With r²SCAN+rVV10, we obtain for amorphous B44Si39Ge17 oxide (remark: a learned potential made the glass; the cells have voids) a harmonic heat capacity at 100 K of 0.279 J/g·K, a harmonic heat capacity at 150 K of 0.410 J/g·K, a harmonic heat capacity at 200 K of 0.523 J/g·K, a harmonic heat capacity at 250 K of 0.621 J/g·K, a harmonic heat capacity at 300 K of 0.704 J/g·K and a harmonic heat capacity at 400 K of 0.837 J/g·K. With r²SCAN+rVV10, we obtain for amorphous In2Ga2ZnO7 (remark: a learned potential made the glass; this method failed its lab check; its conductivities tend to be low) a vibrational thermal conductivity at 100 K in the Allen–Feldman model of 0.452 W m-1 K-1, a vibrational thermal conductivity at 150 K in the Allen–Feldman model of 0.590 W m-1 K-1, a vibrational thermal conductivity at 200 K in the Allen–Feldman model of 0.682 W m-1 K-1, a vibrational thermal conductivity at 250 K in the Allen–Feldman model of 0.745 W m-1 K-1, a vibrational thermal conductivity at 400 K in the Allen–Feldman model of 0.842 W m-1 K-1 and a vibrational thermal conductivity at 500 K in the Allen–Feldman model of 0.871 W m-1 K-1.